DFT results

Within LDA, covellite CuS (P63/mmc) is found to have a mean density of states in a window of roughly ±0.4 eV centred on EF of 0.325 states/eV per atom.
Within revPBE+D3(BJ), the (11-20) surface of In2AsSb (P3m1) (4.5 Å film) (remark: doubtful: it includes the strain energy of another functional's geometry) is found to have a γ_surf of 0.52 J m-2.
A (101)-oriented film of SrFe2As2 (about 8 Å thick) was studied in r2SCAN (remark: doubtful), where its mean density of states in a window of roughly ±0.2 eV centred on EF equals 0.781 states/eV per atom.
trigonal In6As3SbP2 (P31m, #157) was studied in SevenNet-l3i5 (machine-learned potential), where its ΔEf equals -0.22 eV per atom.
A (100)-oriented surface of orthorhombic Si2CN4 (Aea2, #41) (11.1 Å film) was studied in PBE, where its ionisation energy equals 6.57 eV.
Within PBE, a (0001)-oriented surface of CrSi2-type TaGe2 (13.5 Å film) is found to have an E_vac − EF of 4.21 eV.
CoNi2Si6 (I4/mmm) was studied in PBEsol, where its mean density of states in a window of roughly ±0.2 eV centred on EF equals 0.151 states/eV per atom.
Within r2SCAN, Nb_Ti in monoclinic ordered Hf1.5Ti0.5N (Cc, #9) (1 in 6) is found to have a mean density of states in a window of roughly ±0.4 eV centred on EF of 0.408 states/eV per atom.
A (11-20)-oriented surface of rhombohedral ordered In0.5Ga0.5Sb0.5As0.5 (R3m, #160) (8.6 Å film) was studied in PBEsol, where its CBM depth below vacuum equals 3.93 eV.
monoclinic MoV3O8 (Cm, #8) was studied in HSE06, where its computed band gap equals 0.00 eV.
Within PBE, a (10-10)-oriented surface of rhombohedral NiPt (R-3m, #166) (4.7 Å film) is found to have a γ_surf of 1.87 J m-2.
Cd4S3O (Pm-3m) was studied in LDA, where its mean atomic volume equals 17.5 Å^3/atom.
A neutral Si vacancy (4-fold site) in ZrCuSi2 (P4/nmm) (32-atom cell, from the pure elements) was studied in PBEsol, where its formation enthalpy equals 2.52 eV.
A (0001)-oriented surface of boron subarsenide (B6As) (7.9 Å film) was studied in PBEsol, where its γ_surf equals 2.72 J m-2.
tetragonal CuO (P4_2/mmc, #131) was studied in PBE+U, where its mean density of states in a window of roughly ±0.4 eV centred on EF equals 0.515 states/eV per atom.
The (11-20) surface of ilmenite CdSnO3 (R-3) (11.0 Å film) was studied in PBEsol, where its mean nearest-neighbour distance equals 2.069 Å, its film thickness (nucleus to nucleus) equals 10.10 Å and its separation of the closest pair of atoms equals 1.991 Å.